First-principles data

Formula; System; Theory; Remark; ε_∞ (mean)
charge-compensated Y-doped tetragonal HfO2 (P42/nmc) with Y on 6.25% of cation sites and vacancies on 1.56% of O sites; in-plane cell vectors of the polar phase's (001) plane scaled by +3% biaxial strain, own orientation of lowest energy, one special quasi-random Hf30Y2O63 cell; r2SCAN+rVV10; "not checked against measurements; the tetragonal cell is distorted, and is tetragonal only on average"; 4.51
charge-compensated Ba-doped tetragonal Hf0.5Zr0.5O2 (P42/nmc) with Ba on 3.12% of cation sites and vacancies on 1.56% of O sites; in-plane cell vectors of the polar phase's (111) plane scaled by +3% biaxial strain, own orientation of lowest energy, one special quasi-random Zr16Hf15BaO63 cell; LDA; "not checked against measurements; the tetragonal cell is distorted, and is tetragonal only on average"; 5.29
Pb-doped m-HfO2 (P21/c), 6.25 cat% Pb, with 3.12% compensating O vacancies; no applied stress, one SQS realization with cell contents Hf30Pb2O62; PBEsol; not checked against measurements; 5.13
HfO2 in the polar orthorhombic Pca2_1 structure with Zr replacing 25% of the cations, the dopants filling adjacent (001) cation planes of the polar phase in turn; Hf24Zr8O64 supercell, zero stress; PBEsol; not checked against measurements; 5.23
polar o-Hf0.75Zr0.25O2 with 6.25% of the cations replaced by Ga and 1.56% of the O sites left vacant as compensation; no applied stress, one SQS realization with cell contents Hf23Zr7Ga2O63; r2SCAN+rVV10; not checked against measurements; 4.75
monoclinic (P21/c) ZrO2 with K on 6.25% of the cation sites and compensating vacancies on 4.69% of the O sites; stress-free, one quasi-random Zr30K2O61 cell; PBEsol; not checked against measurements; 5.11
HfO2 (T phase, P42/nmc symmetry); in-plane lattice fixed to the polar phase's (101) plane at -2% biaxial strain, most stable orientation of this phase; LDA; not checked against measurements; 5.22
Ba-doped m-Hf0.5Zr0.5O2 (P21/c), 9.38 cat% Ba, with 4.69% compensating O vacancies; no applied stress, one SQS realization with cell contents Zr15Hf14Ba3O61; r2SCAN+rVV10; not checked against measurements; 4.65
charge-compensated Yb-doped tetragonal ZrO2 (P42/nmc) with Yb on 18.8% of cation sites and vacancies on 4.69% of O sites; no applied stress, one SQS realization with cell contents Zr26Yb6O61; LDA; "not checked against measurements; the tetragonal cell is distorted, and is tetragonal only on average; nearer to cubic than to tetragonal"; 5.31
Al-doped m-Hf0.5Zr0.5O2 (P21/c), 12.5 cat% Al, with 3.12% compensating O vacancies; no applied stress, one SQS realization with cell contents Hf14Zr14Al4O62; HSE06; not checked against measurements; 4.22
t-ZrO2 (space group P42/nmc) with 12.5% Ce placed in adjacent cation planes in turn, the planes perpendicular to c of the polar phase; Zr28Ce4O64 supercell, zero stress; LDA; not checked against measurements; 5.90
charge-compensated Co-doped tetragonal HfO2 (P42/nmc) with Co on 6.25% of cation sites and vacancies on 3.12% of O sites; no applied stress, one SQS realization with cell contents Hf30Co2O62; PBEsol; "not checked against measurements; the tetragonal cell is distorted, and is tetragonal only on average"; 5.16
charge-compensated Tb-doped tetragonal ZrO2 (P42/nmc) with Tb on 6.25% of cation sites and vacancies on 1.56% of O sites; no applied stress, one SQS realization with cell contents Zr30Tb2O63; HSE06; not checked against measurements; 4.69
Pca2₁ HfO2 with La on 6.25% and Nb on 6.25% of the cation sites; no applied stress, one SQS realization with cell contents Hf28La2Nb2O64; r2SCAN; not checked against measurements; 4.81
polar o-Hf0.5Zr0.5O2 with 18.8% of the cations replaced by La and 4.69% of the O sites left vacant as compensation; no applied stress, one SQS realization with cell contents Hf13Zr13La6O61; PBEsol; not checked against measurements; 5.18
polar orthorhombic (Pca2_1) ZrO2, La on 6.25% of cation sites, Al on 6.25% of cation sites, compensating O vacancies on 3.12% of O sites; no applied stress, one SQS realization with cell contents Zr28La2Al2O62; r2SCAN; "not checked against measurements; the polar phase is strongly distorted"; 4.82
charge-compensated La-doped tetragonal ZrO2 (P42/nmc) with La on 6.25% of cation sites and vacancies on 1.56% of O sites; in-plane cell vectors of the polar phase's (111) plane scaled by 0% biaxial strain, own orientation of lowest energy, one special quasi-random Zr30La2O63 cell; r2SCAN+rVV10; not checked against measurements; 5.04
tetragonal (P42/nmc) Hf0.5Zr0.5O2 with Cd on 6.25% of the cation sites and compensating vacancies on 3.12% of the O sites; stress-free, one quasi-random Hf15Zr15Cd2O62 cell; r2SCAN; "not checked against measurements; the tetragonal cell is distorted, and is tetragonal only on average"; 4.84
tetragonal (P42/nmc) HfO2 doped with 6.25 at.% Te (cation basis); no applied stress, one SQS realization with cell contents Hf30Te2O64; PBEsol; "not checked against measurements; the tetragonal cell is distorted, and is tetragonal only on average"; 5.30
polar o-ZrO2 with 18.8% of the cations replaced by Gd and 4.69% of the O sites left vacant as compensation; no applied stress, one SQS realization with cell contents Zr26Gd6O61; r2SCAN+rVV10; "not checked against measurements; the polar phase is strongly distorted; a more distorted form of the stress-free polar phase is lower"; 4.85
polar orthorhombic (Pca21) HfO2 with Ti on 3.12% of the cation sites; no applied stress, one SQS realization with cell contents Hf31TiO64; r2SCAN+rVV10; not checked against measurements; 4.80
P21/c ZrO2 with 25% of the cations replaced by Sn; no applied stress, one SQS realization with cell contents Zr24Sn8O64; r2SCAN+rVV10; not checked against measurements; 4.72
polar orthorhombic (Pca21) Hf0.5Zr0.5O2 with Mn on 3.12% of the cation sites and compensating vacancies on 1.56% of the O sites; stress-free, one quasi-random Zr16Hf15MnO63 cell; LDA; not checked against measurements; 5.37
polar o-Hf0.5Zr0.5O2 with 12.5% of the cations replaced by Nd and 3.12% of the O sites left vacant as compensation; no applied stress, one SQS realization with cell contents Hf14Zr14Nd4O62; PBEsol; not checked against measurements; 5.19
P42/nmc-phase HfO2 with 12.5% Al and 6.25% Si cation substitution, compensated by vacancies on 3.12% of the O sites; no applied stress, one SQS realization with cell contents Hf26Al4Si2O62; r2SCAN+rVV10; "not checked against measurements; the tetragonal cell is distorted, and is tetragonal only on average"; 4.40
tetragonal (P42/nmc) ZrO2 with S on 6.25% of the anion sites; Zr32O60S4 supercell, zero stress; r2SCAN+rVV10; "not checked against measurements; the tetragonal cell is distorted, and is tetragonal only on average"; 5.37
polar orthorhombic (Pca2_1) HfO2, La on 3.12% of cation sites, Gd on 3.12% of cation sites, compensating O vacancies on 1.56% of O sites; no applied stress, one SQS realization with cell contents Hf30LaGdO63; HSE06; not checked against measurements; 4.39
polar orthorhombic (Pca21) Hf0.5Zr0.5O2 with N on 3.12% of the anion sites and compensating vacancies on 1.56% of the O sites; no applied stress, one SQS realization with cell contents Hf16Zr16O61N2; PBEsol; not checked against measurements; 5.41
charge-compensated Ba-doped tetragonal Hf0.75Zr0.25O2 (P42/nmc) with Ba on 3.12% of cation sites and vacancies on 1.56% of O sites; no applied stress, one SQS realization with cell contents Hf23Zr8BaO63; LDA; "not checked against measurements; the tetragonal cell is distorted, and is tetragonal only on average"; 5.27
tetragonal (P42/nmc) ZrO2 with La on 6.25% of the cation sites, Ti on 3.12% of the cation sites and compensating vacancies on 1.56% of the O sites; stress-free, one quasi-random Zr29La2TiO63 cell; r2SCAN+rVV10; not checked against measurements; 5.08
charge-compensated Cd-doped tetragonal HfO2 (P42/nmc) with Cd on 9.38% of cation sites and vacancies on 4.69% of O sites; no applied stress, one SQS realization with cell contents Hf29Cd3O61; LDA; "not checked against measurements; the tetragonal cell is distorted, and is tetragonal only on average"; 5.10
tetragonal (P42/nmc) Hf0.5Zr0.5O2 with Al on 6.25% of the cation sites and compensating vacancies on 1.56% of the O sites; clamped to the polar phase's (001) plane at 0% biaxial strain, in its own lowest orientation, one quasi-random Hf15Zr15Al2O63 cell; r2SCAN+rVV10; "not checked against measurements; the tetragonal cell is distorted, and is tetragonal only on average; the atoms moved further after the cell was relaxed, which leaves some stress"; 4.77